CO₂(ads) on CO-precovered Ru(0001) with a CO areal density of 9.8 × 10^14 cm⁻², periodic surface cell of 1.02 square nanometres; rev-vdW-DF2 (remark: this method missed its lab check on clean surfaces); ΔE_ads (negative for stable adsorption) -0.49 eV
HfCl4 adsorbed on amorphous HfO2 with 6.7 F per nm², coverage 0.84 per nm², intact; RPA+rSE@PBEsol//r²SCAN+rVV10 (remark: not checked against measurements; one small patch, and a learned potential made the glass; the surface is metastable, as it has a lower form; a bond of the surface opens); binding energy to the surface (negative if bound) -1.93 eV